DFT results

compound & space group & method & calculated band gap Eg [eV] \\
\hline
UPt₂B & P6₂22 & PBE & 0.00 \\